When an O vacancy near the interface of Si4O5N2 on Si(001) (4.7 Å into the amorphous Si4O5N2 from interface 1, at a site bonded to 2 Si) is calculated with DFT-HSE06 (remark: one site in one model; the defect moves or rebonds away from this site; its rebonding leaves an atom further out short of a bond), the smallest Si-Si interatomic distance across the vacant site (charge state +1) is 4.60 angstrom.